Calculated properties

compound  case  method  remark  Arrhenius activation energy of molecular desorption (250 °C) [eV]  log10 of the rate constant of molecular desorption in s⁻¹ (150 °C)  log10 of the rate constant of molecular desorption in s⁻¹ (250 °C)  log10 of the rate constant of molecular desorption in s⁻¹ (350 °C)  log10 of the rate constant of molecular desorption in s⁻¹ (450 °C)
OH-terminated amorphous Al2O3 (7.2 OH nm⁻²)  Si2H6 adsorbed, cell footprint 1.11 nm²  transition-state theory on rev-vdW-DF2//r2SCAN+rVV10  not checked against measurements; includes a surface proton's move; one patch of a glass that a learned potential made; the slab has a lower form  0.43  10.8  11.8  12.5  12.9